r²SCAN+rVV10 run on amorphous SiO2 with 4.1 × 10¹⁴ OH groups/cm², reaction O-H* + SiH3(NiPr2) → O-SiH2(NiPr2)* + H2 (first ligand exchange), 1.45 nm² supercell (remark: one patch of a glass that a learned potential made; charges from the smooth valence density) finished: Bader atomic charge on the reacting O centre at the saddle point = -1.51 e, Bader atomic charge on the reacting Si centre at the saddle point = 2.74 e
r²SCAN+rVV10 run on amorphous HfO2 with 6.7 OH per nm², reaction O-H* + SiMe3(NMe2) → O-SiMe3* + HNMe2 (first ligand exchange), 1.19 nm² cell (remark: one patch of a glass that a learned potential made; the saddle covers only part of the step) finished: Bader net atomic charge on the reacting O atom, transition state = -1.39 e, Bader net atomic charge on the reacting H atom, transition state = 0.46 e, Bader net atomic charge on the reacting Si atom, transition state = 2.95 e, Bader net atomic charge on the reacting N atom, transition state = -1.29 e
r²SCAN+rVV10 run on amorphous Al2O3 with 7.2×10¹⁴ OH/cm², reaction [C4H10O3Si]H* + MoO2Cl2 → [C4H10O3Si]MoO2Cl* + HCl at a full inhibitor layer of butyltrihydroxysilane (bound by Si(nBu)(OH)3 + OH* → SiC4H11O3* + H2O; 3.6 per nm²), less one molecule per cell,, 1.11 nm² supercell (remark: an unconfirmed saddle; one patch of a glass that a learned potential made; the reference layer relaxed to a lower form; the slab has a lower form) finished: Bader net atomic charge of the reacting O at the saddle point = -1.39 e, Bader net atomic charge of the reacting H at the saddle point = 0.51 e, Bader net atomic charge of the reacting Mo at the saddle point = 2.60 e, Bader net atomic charge of the reacting Cl at the saddle point = -0.58 e